According to r2SCAN meta-GGA, Mn4RuGa5 [P4/m] has a bulk modulus of 108 GPa.

At the r2SCANh level, tetragonal Ag3Hg2In3Te8 [P-4] shows a volume of 34.2 Å³/atom.